At the DFT (LDA) level, tetragonal PbHfO2S (P4/mmm) shows an a-axis lattice constant of 4.047 Å, a lattice constant c of 5.051 Å, a crystallographic density D_x of 9.028 g/cm^3, a mean nearest-neighbour (NN) spacing of 2.291 Å, a distance from lead to the closest atom in its first coordination shell of 2.861 Å and a first-shell Pb bond distance (max.) of 3.236 Å. At the PBE+D3(BJ) level, BiSb3Te6 (R3m) (-1.5% biaxial strain in the (0001) plane) shows an a-axis lattice constant of 4.239 Å, a lattice constant c of 60.71 Å, a crystallographic density D_x of 7.066 g/cm^3, a mean nearest-neighbour (NN) spacing of 3.035 Å, a distance from bismuth to the closest atom in its first coordination shell of 3.048 Å and a first-shell Bi bond distance (max.) of 3.220 Å. According to PBE+U, hexagonal Gd2Fe12Si7 (P-6) has an a-axis lattice constant of 9.180 Å and a lattice constant c of 3.741 Å. According to DFT (PBE), SnGe2N4 (Imma) has an a-axis lattice constant of 6.071 Å, a b of 6.116 Å, a lattice constant c of 8.591 Å, a crystallographic density D_x of 6.664 g/cm^3 and a mean nearest-neighbour (NN) spacing of 1.982 Å. At the DFT (r2SCAN) level, tetragonal Ti2ZrCN2 (I4/mmm) (biaxial ε_∥ = -1.5%, (110) plane) shows an a-axis lattice constant of 3.137 Å, a lattice constant c of 12.86 Å, a crystallographic density D_x of 5.955 g/cm^3, a mean nearest-neighbour (NN) spacing of 2.088 Å, a distance from zirconium to the closest atom in its first coordination shell of 2.193 Å and a first-shell Zr bond distance (max.) of 2.243 Å. According to DFT (LDA), orthorhombic MnVO4 (Cmcm) (uniaxial [100] strain of +1.5%) has an a-axis lattice constant of 5.567 Å, a b of 8.077 Å, a lattice constant c of 5.616 Å, a crystallographic density D_x of 4.468 g/cm^3, a mean nearest-neighbour (NN) spacing of 1.741 Å and a distance from manganese to the closest atom in its first coordination shell of 1.854 Å. According to DFT (PBEsol), MnFeCo4Ni2 (P3m1) (-1% biaxial strain in the (0001) plane) has an a-axis lattice constant of 2.429 Å, a lattice constant c of 16.04 Å, a crystallographic density D_x of 9.402 g/cm^3, a mean nearest-neighbour (NN) spacing of 2.410 Å, a distance from manganese to the closest atom in its first coordination shell of 2.370 Å and a first-shell Mn bond distance (max.) of 2.452 Å. At the DFT (PBEsol) level, Au2Ag3Pd3In2 (Pm) (Pm order with 67% unlike pairs) shows an a-axis lattice constant of 5.029 Å, a b of 3.021 Å, a lattice constant c of 11.29 Å, a crystallographic density D_x of 12.37 g/cm^3, a mean nearest-neighbour (NN) spacing of 2.761 Å and a lattice parameter β (conventional cell) of 97.36 deg.